Calculated properties

Task: estimate the r²SCAN+U result for TiTaO4 (I41/a).
Answer: gain of a spin spiral over the lowest collinear order 0.8 meV per magnetic atom, twist of the spin spiral 278 ° per nm, period of the spin spiral 13 Å and angle from collinear of the spiral's nearest spins that turn 43 °

Task: estimate the r²SCAN+U result for Ni3Mn9O16 (P1).
Answer: net magnetic moment 1.11 μB/atom

Task: estimate the r2SCAN result for ZnCa₅O₆ (C2/m).
Answer: formation energy -2.90 eV/atom

Q: What does r2SCAN give for Zn2ScF7 (P-1) (no spin)?
A: The volume is 12.1 Å³/atom.